Calculations on Pd2C (I4/mcm, no. 140) (at the lattice parameters of Pd2B) with PBEsol yield a DOS within ~0.2 eV of E_F of 0.512 states/eV per atom.
With r²SCAN, we obtain for Pd2Au2Sn (P3m1) a DOS within ~0.2 eV of E_F of 0.372 states/eV per atom.